DFT results

At the MACE-MPA-0 (machine-learned potential) level, Ru3 Ti1 (#194) shows a cell volume per atom of 14.2 Å^3/atom.